Computed values

| crystal | space group | system | functional | computed band gap [eV] |
|---|---|---|---|---|
| In<sub>2</sub>Si<sub>2</sub>O<sub>7</sub>(110) surface | #12 | 5.1 Å film | DFT-LDA | 2.2 |